1. Mo-Cr compound MoCr4 (space group #87), (101) facet, 10.6 Å thin film: HSE calculated band gap 0.00 eV
2. Fe-Ga compound FeGa3 (space group #136), point defect Te_Ga (3-fold site), 1 in every 24 substituted: optPBE-vdW net spin moment of the cell 0.976 μB, largest spin moment on one atom 0.388 μB
3. FeNb2TeS5 (space group #8): HSE largest spin moment on one atom 2.625 μB
4. Mn6N (manganese nitride) (space group #12), point defect C_i[0], 28-atom supercell: DFT-LDA density of states within about 0.4 eV of the Fermi level 1.178 states/eV per atom
5. Mo-Rh-Zn compound MoRh3Zn2 (space group #123), (110) facet, 4.0 Å thin film: PBEsol+DMFT largest lasting moment of a d shell in the paramagnet 0.192 μB, largest instantaneous moment of a d shell 1.806 μB, mass enhancement of the quasiparticles 1.216
6. Ta-Nb-Cu-Al compound TaNbCu2Al2 (space group #38), point defect v_Cu[0] (site 3 of 3), 36-atom host supercell, chemical potentials taken from the elemental phases: HSE (remark: doubtful: it includes the strain energy of another functional's geometry) formation energy 1.79 eV
7. Fe-Co compound Fe7Co2 (space group #164), (10-10) facet, 10.3 Å thin film: r²SCAN work function 4.24 eV
8. Cu2ZnSnS4 (copper zinc tin sulfide) (space group #121), point defect P_Sn, 1 in every 4 substituted: r²SCAN substitution energy 1.95 eV
9. InGa4As2Sb3 (space group I-4m2), (100) surface, 8.5 Å film: HSE calculated smallest direct gap 0.924 eV
10. Mo2CrRuN4 (molybdenum chromium ruthenium nitride) (space group #156), point defect v_Ru[0], 32-atom host supercell, chemical potentials taken from the elemental phases: DFT-LDA (remark: doubtful: it includes the strain energy of another functional's geometry) formation energy -1.59 eV
11. In-Al compound In6Al7 (space group #166), point defect Pb_In (16-fold site), 1 in every 24 substituted: HSE (remark: doubtful) density of states within about 0.4 eV of the Fermi level 0.376 states/eV per atom
12. Ca2Ir3AuGe4 (calcium iridium gold germanide) (space group #115), point defect Xe_i[0], 30-atom supercell: r²SCAN largest shift of a host atom 1.404 Å
13. W-Pd compound WPd2 (space group #71), point defect v_Pd[0], Pd-rich limit, 27-atom supercell: GGA-PBEsol formation energy 2.79 eV
14. vacancy-ordered double perovskite Rb2ZrCl6 (space group Fm-3m), neutral H interstitial, 36-atom cell: WC net spin moment of the cell 1 μB, largest spin moment on one atom 0.345 μB
15. Nb-V-Mo compound Nb2V5Mo5 (space group #12), point defect Mo_Nb[0], 36-atom supercell: HSE density of states within about 0.4 eV of the Fermi level 0.696 states/eV per atom
16. D024 TiPd3 (space group P63/mmc): HSE density of states within about 0.4 eV of the Fermi level 0.269 states/eV per atom